We ran RPBE on a (11-21)-oriented surface of CeNiGa (P-62m, No. 189) (remark: relaxed again to a volume 9% larger than its try's) and found that its RPBE-calculated nitrogen adsorption energy ΔE_N* is -0.63 eV.

When a (011)-oriented surface of LuCoNi (Imma, No. 74) is calculated with RPBE, the RPBE-calculated nitrogen adsorption energy ΔE_N* is -0.83 eV.

We ran RPBE on a (10-11)-oriented surface of ThNiCu (P-6m2, No. 187) and found that its RPBE-calculated nitrogen adsorption energy ΔE_N* is -1.32 eV.

When a (101)-oriented surface of ErOsSi (Pnma, No. 62) is calculated with RPBE, the RPBE-calculated nitrogen adsorption energy ΔE_N* is -0.76 eV.